We ran SevenNet-l3i5+D3(BJ) (machine-learned potential) on MgBi2Te4 (R-3m) (strained +3.6% in shear between [0001] and [1-100]) and found that its wavenumber of the lowest-lying optical phonon at the Brillouin zone centre (negative if imaginary) is 29.51 cm^-1.

When GaAl2NP2 (Imm2) (3 GPa) is calculated with r2SCAN, the wavenumber of the lowest-lying optical phonon at the Brillouin zone centre (negative if imaginary) is 149.1 cm^-1, the lattice thermal conductivity at room temperature, averaged over x, y and z is 32.56 W/(m K) and the lattice thermal conductivity (κxx + κyy + κzz)/3 at room temperature with one isotope per element is 33.26 W/(m K).

When MgHfN2 (Pnma) is calculated with PBEsol, the wavenumber of the lowest-lying optical phonon at the Brillouin zone centre (negative if imaginary) is 80.07 cm^-1, the lattice thermal conductivity at room temperature, averaged over x, y and z is 23.37 W/(m K) and the lattice thermal conductivity (κxx + κyy + κzz)/3 at room temperature with one isotope per element is 23.75 W/(m K).

When TiVC (Cm) is calculated with PBEsol, the wavenumber of the lowest-lying optical phonon at the Brillouin zone centre (negative if imaginary) is 150.1 cm^-1, the electron-phonon coupling constant λ is 0.557 and the electron mean free path (EMFP) at room temperature is 1.810 nm.

We ran rVV10 on Zr2SSeTe2 (P3m1) and found that its wavenumber of the lowest-lying optical phonon at the Brillouin zone centre (negative if imaginary) is 23.87 cm^-1.

We ran PET-MAD-S 1.6 (machine-learned potential) on Hg3ZnSe2Te2 (R3m) and found that its wavenumber of the lowest-lying optical phonon at the Brillouin zone centre (negative if imaginary) is 18.75 cm^-1.

We ran PBEsol on Al6P5As (P3m1) and found that its wavenumber of the lowest-lying optical phonon at the Brillouin zone centre (negative if imaginary) is 54.89 cm^-1, its lattice thermal conductivity at room temperature, averaged over x, y and z is 44.55 W/(m K), its κph(300 K) perpendicular to the c axis is 53.69 W/(m K), its lattice thermal conductivity (κxx + κyy + κzz)/3 at room temperature with one isotope per element is 44.55 W/(m K), its average ε∞ is 8.510 and its polarization-averaged long-wavelength refractive index is 2.917.

We ran PBEsol on Cd4Zn2Se5Te (P3m1) (1 GPa) and found that its wavenumber of the lowest-lying optical phonon at the Brillouin zone centre (negative if imaginary) is 20.67 cm^-1.

We ran PBEsol on ilmenite-type nickel titanate (-1.5% strain along the [0001] axis, no transverse cell relaxation) (remark: not the ground state) and found that its wavenumber of the lowest-lying optical phonon at the Brillouin zone centre (negative if imaginary) is 199.5 cm^-1.

When Cs2HgI (Cmcm) is calculated with r2SCAN, the wavenumber of the lowest-lying optical phonon at the Brillouin zone centre (negative if imaginary) is 11.09 cm^-1.

When gallium antimonate (GaSbO4) (C2/m) is calculated with PBEsol, the wavenumber of the lowest-lying optical phonon at the Brillouin zone centre (negative if imaginary) is 102.8 cm^-1, the average ε∞ is 4.209 and the polarization-averaged long-wavelength refractive index is 2.051.

We ran PBEsol on lead metavanadate (PbV2O6) (C2/m) and found that its wavenumber of the lowest-lying optical phonon at the Brillouin zone centre (negative if imaginary) is 60.24 cm^-1.

When V2Mn (I4/mmm) (-0.5% biaxial strain in the (110) plane) is calculated with HSE06, the wavenumber of the lowest-lying optical phonon at the Brillouin zone centre (negative if imaginary) is 249.4 cm^-1.

When Rb2Cu2HfS4 (C222) is calculated with AM05, the wavenumber of the lowest-lying optical phonon at the Brillouin zone centre (negative if imaginary) is 50.76 cm^-1.

When Sn3SeS5 (R3) (-0.75% uniaxial strain parallel to [11-20]) is calculated with r2SCAN+D3(BJ), the wavenumber of the lowest-lying optical phonon at the Brillouin zone centre (negative if imaginary) is 73.34 cm^-1.

We ran r2SCAN on CsCl-type TiCo (strained +2.25% in shear between [001] and [110]) and found that its wavenumber of the lowest-lying optical phonon at the Brillouin zone centre (negative if imaginary) is 236.7 cm^-1.